Simulation summary

r2SCAN+U run on Rb2FeIF6 (I4/mmm) finished: net magnetic moment = 0.0 μB per atom
DFT (r2SCAN) run on LaCe3B24 (P4/mmm) finished: net magnetic moment = 0.1 μB per atom
DFT (r2SCAN) run on PtVNb14 (P4/mmm) finished: net magnetic moment = 0.0 μB per atom
DFT (r2SCAN) run on CrPd14Bi (P4/mmm) finished: net magnetic moment = 0.2 μB per atom
DFT (r2SCAN) run on La6Cu8P8O3 (C222) finished: net magnetic moment = 0.0 μB per atom
r2SCAN+U run on TiU3K4O12 (I4/mmm) finished: net magnetic moment = 0.0 μB per atom
DFT (r2SCAN) run on Ga3CuTi4 (P4/mmm) finished: net magnetic moment = 0.0 μB per atom
r2SCAN+U run on hexagonal yttrium manganite (P63cm) finished: net magnetic moment = 0.3 μB per atom [experimental value: YMnO3 (hexagonal, P63cm): saturation moment per atom = 0.04 μB (in a saturating field, average per Mn over oxygen-deficient strained film on Al2O3 with coexisting ferromagnetic and antiferromagnetic regions, SQUID magnetometry)]
DFT (r2SCAN) run on NiCo5 (P-62m) finished: net magnetic moment = 1.6 μB per atom
DFT (r2SCAN) run on PuCeSr2O6 (P21/c) finished: net magnetic moment = 0.4 μB per atom
r2SCAN+U+rVV10 run on InMnTlBr6 (P-31c) finished: net magnetic moment = 0.0 μB per atom
DFT (r2SCAN) run on Pu2C3-type gadolinium sesquicarbide finished: net magnetic moment = 0.0 μB per atom